Simulation summary

| Formula | Space group | System | Method | Surface energy [J m-2] |
|---|---|---|---|---|
| Ir3PtGa4 | P4/mmm | (110) surface, slab thickness = 4.1 Å | MACE-MPA-0 (machine-learned potential) | 1.35 |
| TiSiGe | Fdd2 | (010) surface, slab thickness = 6.5 Å | PBEsol | 1.95 |